Calculated properties

With r²SCAN, we obtain for monoclinic Fe3O2(BO3) (space group P2/m) a formation energy of -1.82 eV per atom.

With r²SCAN, we obtain for orthorhombic MnRhIr (space group Imm2) a formation energy of -0.23 eV per atom.

With r2SCAN+rVV10, we obtain for triclinic LiH5TeO6 (space group P1) a formation energy of -1.23 eV per atom.

Calculations on TlNbOBr4 (space group C2) with r2SCAN+rVV10 yield a formation energy of -1.42 eV per atom.

With GGA-PBE, we obtain for TaPtSi (space group P4/nmm) a formation energy of -0.54 eV per atom.

Calculations on tetragonal LiTlS2 (space group I-42d) with r2SCANh yield a formation energy of -0.78 eV per atom.

With r²SCAN, we obtain for hexagonal ThFe2Ni3 (space group P6/mmm) a formation energy of -0.17 eV per atom.

With GGA-PBE, we obtain for Cr8NiZn (space group P4mm) (no spin) a formation energy of 0.07 eV per atom.

Calculations on tetragonal SrAl2Te4 (space group I422) with r2SCAN+rVV10 yield a formation energy of -0.99 eV per atom.

Calculations on monoclinic UB (space group C2/m) with r²SCAN yield a formation energy of -0.40 eV per atom.

Calculations on tetragonal BaAl2Te4 (space group P4/nbm) with r²SCAN yield a formation energy of -1.08 eV per atom.

Calculations on tetragonal Hf5Ni12 (space group I-4m2) with r²SCAN yield a formation energy of -0.36 eV per atom.